{"compound": "bare monoclinic ZrO2(-111)", "system": "N atom (bonded to 2 C and Hf, and to Zr of the surface; one of 2 alike) of intact adsorbed HfCp(NMe2)3, coverage 0.75 per nm²", "method": "HSE06 ΔSCF on r2SCAN+rVV10 geometries", "remark": "not checked against measurements", "core-level N 1s binding-energy shift relative to N bonded to 2 C and Hf in gaseous HfCp(NMe2)3, a mean over 3 such atoms [eV]": -0.01}
{"compound": "SiO2/GaN (polar faces)", "system": "N atom (bonded to 1 Si at 1.69 Å and 3 Ga at 1.98 to 2.04 Å; bonded to the added Si; 1.5 Å into the GaN from the interface at the Ga face (0001) of GaN) at a Ga dangling bond (backed by three N) with Si in place of the Ga (charge +2; 1.3 Å into the GaN from the interface at the Ga face (0001) of GaN) in a stack", "method": "r2SCAN ΔSCF on HSE06 geometries", "remark": "atoms' shifts narrowly missed their lab check; one small model of the interface", "N 1s CLS vs. the same atom with the defect absent [eV]": 1.84}
{"compound": "TiN(111), with a full layer of O in the places of the next N, and H on one O in three", "system": "N atom (in C12H35HfN4; bonded to H, 2 C and Hf; donating an H bond to O; one of 3 alike) of reacted Hf(NEtMe)4 (turned into C12H35HfN4 (with H3 from the slab, on O)), coverage 0.62 per nm²", "method": "PBEsol ΔSCF on r2SCAN+rVV10 geometries", "remark": "not checked against measurements; an idealized termination; other products may be lower; the hole is probably overscreened in this small cell", "core-level N 1s binding-energy shift (relative to N bonded to 2 C and Hf in gaseous Hf(NEtMe)4, after adding the adsorbate-free surface's work function) [eV]": 1.48}
{"compound": "bare In0.5Ga0.5As(110)", "system": "N atom (bonded to 2 H and C, and to Ga of the surface) of intact adsorbed aniline, coverage 0.69 per nm²", "method": "HSE06 ΔSCF on r2SCAN+rVV10 geometries", "remark": "not checked against measurements; the alloy is an ordered stand-in", "shift in nitrogen 1s binding energy from that of nitrogen bonded to 2 H and C in gaseous aniline [eV]": 0.04}
{"compound": "Si3N4 film on the Si(111) substrate", "system": "N atom (bonded to 3 Si at 1.76 to 1.80 Å; 5.1 Å from the defect's centre; 2.9 Å into the amorphous Si3N4 from the other interface) at an N vacancy (charge 0; spin moment 1 μB; 4.2 Å into the amorphous Si3N4 from the interface) in a stack", "method": "r2SCAN ΔSCF on HSE06 geometries", "remark": "atoms' shifts narrowly missed their lab check; one small model of the interface; the mean of any spin-split line; atoms move off their sites", "N 1s CLS vs. the same atom with the defect absent [eV]": 2.39}
{"compound": "SiO2 film on Si3N4", "system": "N atom (bonded to 2 Si at 1.69 to 1.75 Å and 1 Al at 1.76 Å; bonded to the added Al; 3.0 Å into the amorphous Si3N4 from the interface) at a Si dangling bond (backed by three N) with Al in place of the Si (charge 0; 1.8 Å into the amorphous Si3N4 from the interface) in a stack", "method": "PBEsol ΔSCF on HSE06 geometries", "remark": "atoms' shifts narrowly missed their lab check; one small model of the interface", "N 1s CLS vs. the same atom with the defect absent [eV]": -0.35, "N 1s initial-state shift referenced to the same atom without the defect [eV]": -0.26, "final-state contribution to the N 1s core-level shift relative to the same atom without the defect [eV]": -0.09}
{"compound": "hydroxylated bixbyite In2O3(111) surface with 3.4 bridging OH groups per nm²", "system": "N atom (in C6H18N3Ti; bonded to 2 C and Ti) of the adsorbed product of the step O-H* + Ti(NMe2)4 → O-Ti(NMe2)3* + HNMe2, surface coverage 0.56 nm⁻²", "method": "PBEsol ΔSCF on r2SCAN+rVV10 geometries", "remark": "not checked against measurements; the product may have lower forms", "N 1s binding energy shift relative to N bonded to 2 C and Ti in gas-phase TDMAT [eV]": -0.28}
{"compound": "fluorinated monoclinic HfO2(-111), with 18.3 F per nm²", "system": "N atom (bonded to N and C, and to Hf of the surface) of intact adsorbed benzotriazole, coverage 0.76 per nm²", "method": "r2SCAN ΔSCF on r2SCAN+rVV10 geometries", "remark": "not checked against measurements; the surface is metastable, as it has a lower form; a bond of the surface opens", "core-level N 1s binding-energy shift (relative to N bonded to N and C in gaseous benzotriazole) [eV]": 1.99, "initial-state part of the N 1s shift (relative to N bonded to N and C in gaseous benzotriazole) [eV]": 3.43, "final-state (screening) part of the N 1s shift (relative to N bonded to N and C in gaseous benzotriazole) [eV]": -1.44}
{"compound": "bare Cu2O(111)", "system": "N atom (in C8H21N2Si; bonded to 2 C and Si) of reacted SiH2(NEt2)2 (split into C8H21N2Si (on Cu and O) and H (on Cu)), coverage 0.81 per nm²", "method": "HSE06 ΔSCF on r2SCAN+rVV10 geometries", "remark": "not checked against measurements; another termination may be more stable; the surface is metastable, as it has a lower form; includes a rearrangement of the slab; other products may be lower", "N 1s CLS vs. N bonded to 2 C and Si in gaseous SiH2[N(C2H5)2]2 [eV]": 0.43}
{"compound": "metal-insulator-metal stack of amorphous HfO2 and amorphous SiO2 with TiN(001) electrodes (oxygen excess of 1.7 nm⁻²)", "system": "N atom (bonded to 1 H at 1.02 Å and 5 Ti at 2.13 to 2.29 Å; bonded to the added H; in the electrode's outer plane against the amorphous HfO2) at interstitial H (1.0 Å outside the electrode's outer plane against the amorphous HfO2) in a stack", "method": "r2SCAN ΔSCF", "remark": "atoms' shifts narrowly missed their lab check; one small model of the interface; the stack has a lower, rebuilt form", "N 1s CLS vs. the same atom with the defect absent [eV]": 0.82}
{"compound": "Si3N4 on the polar faces of Al0.25Ga0.75N", "system": "N atom (bonded to 3 Si at 1.66 to 1.73 Å; 2.3 Å from the defect's centre; 3.9 Å into the amorphous Si3N4 from the interface at the N face (000-1) of Al0.25Ga0.75N) at an N vacancy (charge -1; 4.0 Å into the amorphous Si3N4 from the interface at the N face (000-1) of Al0.25Ga0.75N) in a stack", "method": "r2SCAN ΔSCF on HSE06 geometries", "remark": "atoms' shifts narrowly missed their lab check; one small model of the interface; a bond of the stack has broken", "N 1s CLS vs. the same atom with the defect absent [eV]": -0.54}
{"compound": "clean (001)-oriented C54 TiSi2 surface", "system": "N atom (bonded to 2 C and Hf; one of 2 alike) of intact adsorbed Hf(NEtMe)4, surface coverage 0.64 nm⁻²", "method": "PBEsol ΔSCF on r2SCAN+rVV10 geometries", "remark": "not checked against measurements; the thin slab distorts; the surface is metastable, as it has a lower form; the hole is probably overscreened in this small cell; a charge-transfer final state, so the main line may lie higher", "core-level N 1s binding-energy shift (relative to N bonded to 2 C and Hf in gaseous Hf(NEtMe)4, after adding the adsorbate-free surface's work function) [eV]": -0.71}
{"compound": "bare β-Si3N4(0001)", "system": "N atom (in C6H17N2Si; bonded to 2 C and Si, and to Si of the surface; N-C 1.50 Å, N-Si 2.06 Å, N-surface Si 1.81 Å) of reacted SiMe2(NMe2)2 (split into C6H17N2Si (on N and Si) and H (on N)), coverage 0.67 per nm²", "method": "r2SCAN ΔSCF on r2SCAN+rVV10 geometries", "remark": "not checked against measurements; the surface is metastable, as it has a lower form; other products may be lower", "N 1s photoemission peak shift on the binding-energy scale, taking N coordinated to 2 C and one Si in vapor-phase SiMe2(NMe2)2 as zero [eV]": 2.12, "initial-state contribution to the N 1s core-level shift relative to N bonded to 2 C and Si in gas-phase SiMe2(NMe2)2 [eV]": 3.61, "final-state (FS) component of the N 1s core-electron binding energy shift from N coordinated by 2 C and one Si in gas-phase bis(dimethylamino)dimethylsilane (BDMADMS) [eV]": -1.49}
{"compound": "MgO", "system": "(Sc_Mg–N_O) defect complex, charge 0, atom: N with 1 Sc at 2.00 Å and 5 Mg at 2.10 Å, part of the defect", "method": "r2SCAN ΔSCF", "remark": "such values missed their lab check", "ΔE_B(N 1s) relative to N_O (q = -1) [eV]": 1.09, "initial-state component of the N 1s XPS chemical shift, referenced to nitrogen substituting for oxygen in the -1 charge state [eV]": 1.28, "final-state screening term in ΔE_B(N 1s) relative to N_O(q = -1) [eV]": -0.19}
{"compound": "α-cristobalite SiO2(101) with 4.9 single silanols per nm²", "system": "N atom (in C16H41N4Nb; bonded to 2 C and Nb) of reacted Nb(NtBu)(NEt2)3 (turned into C16H41N4Nb (with H2 from the slab, on O)), coverage 0.61 per nm²", "method": "PBEsol ΔSCF on r2SCAN+rVV10 geometries", "remark": "not checked against measurements; other products may be lower", "core-level N 1s binding-energy shift (relative to N bonded to 2 C and Nb in gaseous Nb(NtBu)(NEt2)3, a mean over 3 such atoms) [eV]": 1.12}
{"compound": "clean Cu(100)", "system": "N atom (in C6H18N3Ti; bonded to 2 C and Ti; one of 2 alike) of the adsorbed product of the step Ti(NMe2)4 → Ti(NMe2)3* + NMe2*, surface coverage 0.99 nm⁻²", "method": "PBEsol ΔSCF on r2SCAN+rVV10 geometries", "remark": "not checked against measurements; the product may have lower forms", "N 1s binding energy shift with respect to N bound to 2 C and one Ti in gas-phase TDMAT (work function of the adsorbate-free surface added) [eV]": -0.08}